{"formula": "amorphous InGaZnO4", "case": "O atom (bonded to 2 In and 1 Ga; 3.48 Å from the defect) at interstitial H (charge -1; as H on metal; nearest metals Ga at 1.5 Å, Zn at 2.3 Å, Ga at 2.5 Å, Ga at 2.9 Å and Zn at 3.0 Å)", "xc": "r2SCAN", "remark": "not checked against measurements; a learned potential made the glass; the structure isn't a minimum in HSE06; usually not the lowest form at this charge; without the cell's charged background, about 0.2 eV higher per unit of positive charge; with the core hole its sign may differ", "initial-state O 1s binding-energy shift (relative to its element's mean in the defect-free film) [eV]": 0.15, "initial-state O 1s binding-energy shift (relative to the same atom without the defect) [eV]": -0.05}
{"formula": "amorphous indium gallium zinc oxide with an atomic ratio of In:Ga:Zn = 1:3:6", "case": "O atom (bonded to 2 Ga and 1 Zn; 3.09 Å from the defect) at an O vacancy holding two H (charge 0; as two H on metals; the missing O was bonded to 1 Ga and 3 Zn; nearest metals Zn at 2.0 Å, Zn at 2.1 Å, Ga at 2.6 Å, Zn at 2.8 Å and Zn at 3.3 Å)", "xc": "r2SCAN", "remark": "not checked against measurements; a learned potential made the glass; with the core hole its sign may differ", "initial-state O 1s binding-energy shift (relative to its element's mean in the defect-free film) [eV]": 0.08, "initial-state O 1s binding-energy shift (relative to the same atom without the defect) [eV]": 0.35}
{"formula": "amorphous indium gallium zinc oxide with an atomic ratio of In:Ga:Zn = 5:1:3", "case": "O atom (bonded to 3 In and 1 Zn; 2.69 Å from the defect) at an O vacancy (charge 0; the missing O was bonded to 2 In, 1 Ga and 1 Zn; nearest metals Ga at 1.8 Å, In at 2.1 Å, In at 2.1 Å, Zn at 2.5 Å and Ga at 3.5 Å)", "xc": "r2SCAN", "remark": "not checked against measurements; a learned potential made the glass; with the core hole its sign may differ", "initial-state O 1s binding-energy shift (relative to its element's mean in the defect-free film) [eV]": 0.04, "initial-state O 1s binding-energy shift (relative to the same atom without the defect) [eV]": 0.19}
{"formula": "amorphous indium gallium zinc oxide with an atomic ratio of In:Ga:Zn = 1:1:2", "case": "O atom (of a hydroxyl; neighbours Zn at 1.94 Å (which has 4 O), Zn at 2.14 Å (5 O), Zn at 2.16 Å (4 O); H at 0.967 Å; 0.97 Å from the defect) at interstitial H (charge +1; as a hydroxyl; nearest metals Zn at 2.5 Å, Zn at 2.6 Å, Zn at 2.6 Å, Zn at 2.9 Å and Zn at 3.0 Å)", "xc": "r2SCAN", "remark": "not checked against measurements; a learned potential made the glass; includes a lasting rearrangement of the glass; without the cell's charged background, about 0.2 eV higher per unit of positive charge; with the core hole its sign may differ", "initial-state O 1s binding-energy shift (relative to its element's mean in the defect-free film) [eV]": 1.19, "initial-state O 1s binding-energy shift (relative to the same atom without the defect) [eV]": 1.19}
{"formula": "a-InGaO (In:Ga = 1:5)", "case": "O atom (bonded to 2 In and 2 Ga; 3.34 Å from the defect) at interstitial H (charge -1; as a hydroxyl; nearest metals Ga at 2.5 Å, In at 2.5 Å, Ga at 2.5 Å, Ga at 2.8 Å and In at 2.9 Å)", "xc": "r2SCAN", "remark": "not checked against measurements; a learned potential made the glass; metals trap two of the electrons, and in HSE06 such forms are almost never as stable as charge +1; without the cell's charged background, about 0.2 eV higher per unit of positive charge; with the core hole its sign may differ", "initial-state O 1s binding-energy shift (relative to its element's mean in the defect-free film) [eV]": 0.24, "initial-state O 1s binding-energy shift (relative to the same atom without the defect) [eV]": 0.06}
{"formula": "Ga2O3 in the amorphous state", "case": "O atom (bonded to 3 Ga; 2.37 Å from the defect) at an O vacancy (charge +2; the missing O was bonded to 3 Ga; nearest metals Ga at 2.4 Å, Ga at 2.4 Å, Ga at 3.0 Å, Ga at 3.2 Å and Ga at 3.5 Å)", "xc": "r2SCAN", "remark": "not checked against measurements; a learned potential made the glass; includes a lasting rearrangement of the glass; without the cell's charged background, about 0.2 eV higher per unit of positive charge; with the core hole its sign may differ", "initial-state O 1s binding-energy shift (relative to its element's mean in the defect-free film) [eV]": 0.53, "initial-state O 1s binding-energy shift (relative to the same atom without the defect) [eV]": 0.43}
{"formula": "a-InZnO (In:Zn = 1:2)", "case": "O atom (bonded to 3 In and 1 Zn; 3.23 Å from the defect) at an O vacancy (charge 0; the missing O was bonded to 2 In and 2 Zn; nearest metals Zn at 1.7 Å, In at 1.8 Å, In at 2.1 Å, Zn at 2.9 Å and Zn at 3.5 Å)", "xc": "r2SCAN", "remark": "not checked against measurements; a learned potential made the glass; it may ionize in a larger cell; with the core hole its sign may differ", "initial-state O 1s binding-energy shift (relative to its element's mean in the defect-free film) [eV]": -0.06, "initial-state O 1s binding-energy shift (relative to the same atom without the defect) [eV]": 0.03}
{"formula": "a-InGaO (In:Ga = 2:1)", "case": "O atom (bonded to 1 In and 2 Ga; 3.30 Å from the defect) at an O vacancy holding two H (charge +2; as one H on metal and a hydroxyl; the missing O was bonded to 4 In; nearest metals In at 2.1 Å, In at 2.2 Å, In at 2.3 Å, In at 2.6 Å and In at 3.6 Å)", "xc": "r2SCAN", "remark": "not checked against measurements; a learned potential made the glass; without the cell's charged background, about 0.2 eV higher per unit of positive charge; with the core hole its sign may differ", "initial-state O 1s binding-energy shift (relative to its element's mean in the defect-free film) [eV]": -0.68, "initial-state O 1s binding-energy shift (relative to the same atom without the defect) [eV]": 0.06}